Crystal	Case	Theory	Remark	X-ray absorption onset E_onset at the O K edge (0.25 Mb criterion) [eV]	Normalized first moment of the O K-edge XAS spectrum over 528–548 eV [eV]	X-ray energy at which the O K-edge absorption has its only peak [eV]
reduced-density amorphous InGaZnO4 (ρ = 4.75 g cm⁻³)	mean spectrum of 8 random O atoms, defect-free, melt-quenched sample 1, broadened by 1 eV, energy scale aligned to the experimental peak of ZnO	r²SCAN with a full core hole	such values missed their lab check; a learned potential made the glass	531.65	538.51	534.7